compound; symmetry; system; method; remark; result
La-doped polar orthorhombic Hf₀.₅Zr₀.₅O₂ (Pca2₁) with La on 6.25% of cation sites and charge-compensating vacancies on 1.56% of O sites; -; (001)-oriented film at -1% epitaxial strain, biaxial, one Hf₁₅Zr₁₅La₂O₆₃ special quasirandom structure, uniform switching through the Pbcm phase, oxygen ions passing through the cation planes; r²SCAN; not checked against measurements; "switching barrier Eb 144.3 meV per formula unit; energy offset of the reversed-polarization state from the starting state, without dopant migration 5.1 meV per formula unit; Psp (half the switching charge along c) 65.9 μC/cm²"
gas-phase reaction InCpMe2 → InCpMe + Me; -; -; ωB97M(2)//PBE0-D3(BJ); not checked against measurements; BDE at 298 K 253.0 kJ/mol
clean Ru(0001); -; "reaction [C11H19O2]* + Ru(tmm)(CO)3 → [C11H19O2]Ru(tmm)(CO)2* + CO (Ru(tmm)(CO)3 = tricarbonyl(trimethylenemethane)ruthenium) at a full inhibitor layer of 2,2,6,6-tetramethyl-3,5-heptanedione (enol) (bound by Hthd → C11H19O2* + ½ H2; 1.9 per nm²), 1.57 nm² surface unit cell"; rev-vdW-DF2//r2SCAN+rVV10; "not checked against measurements; an unconfirmed saddle"; "ΔETS (vs. separated reactants) 1.58 eV; ΔE‡ (from the adsorbed state) 2.04 eV"
Si at the Σ3 (111)[1-10] symmetric tilt grain boundary (coherent twin) in fcc Cu; -; substituting for Cu, 3.01 solute atoms per nm²; r²SCAN; the solute's site lies off the boundary plane; "closest Si-Cu approach 2.52 Å; silicon solute charge by Bader partitioning 0.08 e; normal expansion relative to the clean grain boundary 0.02 Å"
interstitial Sb atom in organosilicate glass (SiCOH) with 25% CH₂ bridges; -; q = +1, ensemble mean over amorphous models, lowest-energy site in each; r²SCAN; the glass is a bond-switching model; "Bader charge of Sb 1.40 e; total spin magnetic moment 0 μB"
reaction MoH2Cp2* + O* → MoH2(Cp)* + cyclo[CH(O)CHCHCHCH]* on Mo(110); -; -; RPBE//rev-vdW-DF2; a lower minimum lies just before the saddle; E_act vs. separately adsorbed reactants 1.04 eV
OH-terminated amorphous SiO₂ (4.1 OH nm⁻²); -; "reaction O-[C4H12NSi]* + Hf(MeCp)2Me(OMe) → O-Hf(MeCp)2(OMe)* + [C4H12NSi]Me (Hf(MeCp)2Me(OMe) = methoxo(methyl)bis(methylcyclopentadienyl)hafnium) at a full inhibitor layer of bis(dimethylamino)dimethylsilane (bound by SiMe2(NMe2)2 + H* → SiC4H12N* + C2H7N; 2.1 per nm²), lateral cell area 1.45 nm², under 10 Pa of gas"; transition-state theory on rev-vdW-DF2//r2SCAN+rVV10; "not checked against measurements; a higher saddle may lie on the way; an unconfirmed saddle; one patch of a glass that a learned potential made; the slab has a lower form; with estimated vibrations"; log10(k/s⁻¹) from the adsorbed state at 250 °C -14.9
amorphous Si₃N₄ with surface densities of 4.3 NH₂ and 4.3 NH per nm²; -; "HfCl4 adsorbed on a full inhibitor layer of acetic acid (bound by AcOH + NH2* → C2H3O2* + NH3; 4.3 per nm²), less one molecule per cell,, 1.16 nm² surface unit cell"; transition-state theory on ωB97M-V//r2SCAN+rVV10; "not checked against measurements; one patch of a glass that a learned potential made; the slab has a lower form; with estimated vibrations"; "Arrhenius desorption activation energy of the intact molecule at 250 °C 2.29 eV; log10 of the rate coefficient for molecular desorption in s⁻¹ at 150 °C -10.2; log10 of the rate coefficient for molecular desorption in s⁻¹ at 250 °C -5.0; log10 of the rate coefficient for molecular desorption in s⁻¹ at 350 °C -1.5"
the reaction CH3CCH* → CH3CC* + H* on Al/Ir-terminated IrAl(110); -; -; rev-vdW-DF2; -; "C-H bond length in the transition state (breaking bond) 1.43 Å; magnitude of the imaginary frequency at the transition state in the rigid-slab approximation 810 cm⁻¹; transition-state net Bader charge of the adsorbate -0.65 e; E_ZPE(TS) − E_ZPE(IS) -0.18 eV"
Si DB (SiO2≡Si•) near the SiO₂/strained Si₀.₇₅Ge₀.₂₅(110) interface (Si₀.₇₅Ge₀.₂₅ lattice-matched to Si); -; 1.4 Å into the amorphous SiO2 from interface 1, total charge 0, reaction: Si• + NH3 → Si-NH2 + H; r2SCAN+rVV10; "one path at one site in one model; the released atom ends up bonded, not free; an end point may not be fully relaxed; the path dips below its end; not checked against measurements"; EFS relative to neutral DB + NH₃(g) -0.52 eV
gas-phase dissociation HfCl(OMe)3 → HfCl(OMe)2 + OCH3; -; -; B2GP-PLYP-D3(BJ)//ωB97X-D3(BJ); not checked against measurements; bond dissociation energy (BDE) at 0 K 5.24 eV
gas-phase dissociative electron attachment e⁻ + CoH(chd) → Co(chd)⁻ + H; -; chd: 1,3-cyclohexadiene; PBE0-D3(BJ)//ωB97X-D3(BJ); "not checked against measurements; a ground state's spin is unsure"; thermochemical reaction threshold ΔE(0 K) 2.50 eV
the first intermediate in the aqueous cleavage of the Si-Si bond of SiH2(OH)-SiH2SiH3 (a cluster model of silicon) by F⁻; -; "3 further explicit waters, etchant at 1 mol/L, associative path; at this point: adduct"; B3LYP-D4/C-PCM; -; "Si–Si(leaving group) distance 2.362 Å; Si–F distance to the incoming group 1.794 Å; ∠(new ligand–central atom–leaving group) 88 degrees"
Lu-doped polar orthorhombic ZrO₂ (Pca2₁) with Lu on 6.25% of cation sites and charge-compensating vacancies on 1.56% of O sites; -; (001) layer biaxially strained by -2%, one Zr₃₀Lu₂O₆₃ quasirandom cell, no configurational averaging; r2SCAN+rVV10; not checked against measurements; "a lattice parameter 5.169 Å; b-axis lattice constant 4.970 Å; lattice parameter c 5.176 Å"
amorphous In-Ga oxide (In:Ga = 1:5); -; "O atom (bonded to 3 Ga; 3.17 Å from the defect) at an O vacancy holding one H (charge -1; as H on metal; the missing O was bonded to 3 Ga; nearest metals Ga at 1.6 Å, In at 1.8 Å, Ga at 2.1 Å, Ga at 3.1 Å and Ga at 3.4 Å)"; r²SCAN; "not checked against measurements; a learned potential made the glass; metals trap two of the electrons, and in HSE06 such forms are almost never as stable as charge +1; without the cell's charged background, about 0.2 eV higher per unit of positive charge; with the core hole its sign may differ"; "initial-state chemical shift of the O 1s binding energy from its mean in the defect-free film -0.02 eV; O 1s binding energy shift in the initial-state approximation, relative to the same atom without the defect -0.08 eV"
indium-doped wurtzite AlN (16.7% of cation sites); -; (0001) layer under equibiaxial strain of -1%, one Al₄₀In₈N₄₈ special quasi-random cell, domain-wall-free polarity inversion through the h-BN-like layered structure; r2SCAN+rVV10; -; "saddle-point volume per cation site 20.34 Å3; c/a ratio at the saddle point 1.517; computed Eg (at the transition state) 3.02 eV"
the reaction CH2CC* → CH2* + C2* on Si-terminated MnP-type RhSi(011) (axes b < a < c); -; -; r2SCAN+rVV10//rev-vdW-DF2; not checked against measurements; reaction energy at infinite separation of the adsorbed species 0.66 eV
rutile SnO₂; #136; point defect Wᵢ; G₀W₀@r2SCAN + r2SCAN relaxation energies; "a lower state may be missing; spin-orbit coupling matters here, and is left out; less sure for a partly filled d or f shell; an unsure finite-size correction; the host's gap may be too narrow; the guest may have taken a host atom's site; not converged with the cell's size; not checked against measurements"; transition level (6+/4+) above Ev 1.15 eV
monoclinic ZrO₂; -; point defect Te_O, on O bonded to 4 Zr at 2.21 Å on average, magnetization 0 μB per cell at charge +4 and 1 μB per cell at charge +3; r²SCAN; "it has rearranged away from the named sites; one charge is never the lowest (negative U); such values missed their lab check"; "relaxation energy in charge state +4, from the equilibrium geometry of charge state +3 1.42 eV; electron–phonon coupling strength (Huang–Rhys factor) in charge state +4, from the geometry of charge state +3 40; ħω_eff, charge state q = +4, along the +4/+3 configuration coordinate 32 meV; relaxation energy in charge state +3, from the equilibrium geometry of charge state +4 1.23 eV; electron–phonon coupling strength (Huang–Rhys factor) in charge state +3, from the geometry of charge state +4 41; ħω_eff, charge state q = +3, along the +4/+3 configuration coordinate 25 meV"
monoclinic InGaZnO₄; #10; Hᵢ–Li_Zn center, net charge 0, row-wise ordering of Ga and Zn atoms; r²SCAN; such values missed their lab check; "initial-state shift in O 1s core-electron binding energy (ΔCEBE) from its perfect-crystal value, for a single atom 3.6 Å from the defect center 0.35 eV; initial-state shift in O 1s core-electron binding energy (ΔCEBE) from its perfect-crystal value, for a single atom 3.8 Å from the defect center 0.31 eV; initial-state shift in O 1s core-electron binding energy (ΔCEBE) from its perfect-crystal value, for a single atom 5.0 Å from the defect center 0.20 eV"
I-precovered Rh(111) (6.0 I per nm²) with adsorbed H₂; -; 1.01 nm² surface supercell; r2SCAN+rVV10//rev-vdW-DF2; "the same calculation in rev-vdW-DF2 missed its lab check on clean surfaces; the slab's lower magnetic state isn't used"; adsorption energy, with more negative values meaning stronger binding -0.46 eV
an O vacancy near the interface of amorphous Al2O3 on amorphous InGa3Zn2O8; -; 5.1 Å into the amorphous Al2O3 from interface 2, total charge 0, reaction: the O vacancy + H2 → 2 H on its cations; r2SCAN+rVV10; "one path at one site in one model; the reactants have a lower arrangement; not checked against measurements"; EIS relative to neutral site + H₂(g) 0.45 eV
5-layer stack of MoS2 in AbA CaC AbA BcB CbC stacking; -; atomic planes listed from the bottom, A/B/C for anions and a/b/c for cations; rev-vdW-DF2; not checked against measurements; "lattice constant (fixed at the monolayer value) 3.163 Å; binding energy per interface between layers 22.69 meV/Å²; electrostatic potential step Δφ across the slab (vacuum above minus below) -63.3 mV; 2D sheet polarization normal to the plane (positive toward the top) -0.560 pC/m"
amorphous In-Ga-Zn-O (In:Ga:Zn = 1:1:4); -; "Zn atom (bonded to 4 O; 2.51 Å from the defect) at interstitial H (charge +1; as a hydroxyl; nearest metals Zn at 2.5 Å, In at 2.6 Å, Ga at 2.7 Å, In at 2.8 Å and Zn at 2.9 Å)"; r²SCAN; "such values missed their lab check; a learned potential made the glass"; "zinc-67 quadrupolar coupling C_Q -15.7 MHz; asymmetry parameter η of the electric field gradient tensor 0.85"
clean W(110); -; "reaction Hf(NEtMe)4 → C12H31HfN4* + H* (by C-H scission; Hf(NEtMe)4 = tetrakis(ethylmethylamido)hafnium) at a full inhibitor layer of acetylacetone (enol) (bound by Hacac → C5H7O2* + ½ H2; 2.7 per nm²), less one molecule per cell,, 1.48 nm² surface unit cell"; r2SCAN+rVV10; an unconfirmed saddle; "Bader partial charge on the reacting W atom in the transition-state structure 0.24 e; Bader partial charge on the reacting C atom in the transition-state structure 0.27 e; Bader partial charge on the reacting H atom in the transition-state structure -0.21 e"
amorphous In-Ga-Zn-O (In:Ga:Zn = 2:1:1); -; "Zn atom (neighbours O at 1.94, 2.00 and 2.09 Å; H at 1.54 Å; nearest metal Ga at 3.03 Å; 1.54 Å from the defect) at interstitial H (charge -1; as H on metal; nearest metals Zn at 1.5 Å, Ga at 2.1 Å, In at 2.6 Å, In at 3.2 Å and Ga at 3.5 Å)"; r²SCAN; "not checked against measurements; a learned potential made the glass; usually not the lowest form at this charge; without the cell's charged background, about 0.2 eV higher per unit of positive charge; with the core hole its sign may differ"; "initial-state chemical shift of the Zn 1s binding energy from its mean in the defect-free film 0.46 eV; Zn 1s binding energy shift in the initial-state approximation, relative to the same atom without the defect 0.23 eV"
orthorhombic V₃CP; #63; r2SCAN cell and atomic positions, with b > c > a; PBEsol + Boltzmann transport with a constant mean free path; not checked against measurements; "orbital contribution to the transverse MR ratio (3-axis avg., B·λ = 100 T·nm) 2.0 %; orbital contribution to the transverse MR ratio (3-axis avg., B·λ = 1000 T·nm) 45 %; longitudinal orbital MR ratio [ρ(B) − ρ(0)]/ρ(0) at Bℓ = 100 T nm, three-axis mean 0.92 %; longitudinal orbital MR ratio [ρ(B) − ρ(0)]/ρ(0) at Bℓ = 1000 T nm, three-axis mean 20 %"
hydroxylated (1̄11) face of monoclinic-phase HfO₂ bearing 2.3 terminal and 2.3 bridging OH groups per square nanometer; -; "Si atom (in C2H7OSi; bonded to O and 2 C, and to O of the surface) of the adsorbed product of the step O-SiMe2(NMe2)* + H2O → O-SiMe2(OH)* + HNMe2 (earlier: SiMe2(NMe2)2 binds at O-H and loses NMe2 as HNMe2), at a coverage of 0.76/nm²"; PBEsol ΔSCF on r2SCAN+rVV10 geometries; "its lab check passed, but had no case like this; the product may have lower forms"; Si 2p3/2 XPS peak position on a binding-energy scale zeroed at the adsorbate-free surface's vacuum level and calibrated with one measured line 106.49 eV
single gas-phase pair of neutral Sr and Pt atoms; -; lowest state found, E(AB) − E(A) − E(B); scalar-relativistic Hartree-Fock; not checked against measurements; "interaction energy at a separation of 0.35 Å 10051.3 eV; interaction energy at a separation of 0.4 Å 6928.0 eV; interaction energy at a separation of 0.45 Å 4871.8 eV; interaction energy at a separation of 0.5 Å 3451.5 eV; interaction energy at a separation of 0.6 Å 1846.6 eV; interaction energy at a separation of 0.7 Å 1071.2 eV"
monoclinic (P21/c) HfO2 with Gd on 3.12% of the cation sites and F on 1.56% of the anion sites; -; stress-free, one quasi-random Hf31GdO63F cell; r²SCAN; -; "mean static dielectric constant at fixed strain 17.6; minimum principal static dielectric constant (clamped, constant strain) 14.6; middle eigenvalue of the static dielectric tensor at fixed strain 18.3; highest principal static relative permittivity at constant strain 19.9"
CH₃NCH adsorbed on the Al/Rh termination of RhAl(110); -; -; rev-vdW-DF2; -; "q_ads (Bader) -0.69 e; change in work function due to adsorption of one adsorbate per 1.01 nm² -0.68 eV; highest harmonic vibrational frequency of the adsorbate 3012 cm⁻¹"
Si(GeH₃)F₃(g) dissociating to SiF₃(g) and GeH₃(g); -; -; PBE0-D3(BJ)//ωB97X-D3(BJ); not checked against measurements; bond dissociation energy (BDE) at 0 K 3.31 eV